{"compound": "C", "space_group": "No. 227", "system": "complex formed by a Be substitutional and a Mg substitutional, charge q = 0, electron spin 1, symmetry ≈ C_3v", "method": "DD-PBE0 on HSE06 geometries", "remark": "such values missed their lab check; not corrected for spin contamination", "axial ZFS D_SS from the spin-spin interaction alone [MHz]": 2381, "unsigned ZFS E value (electron spin dipolar term only) [MHz]": 0.00}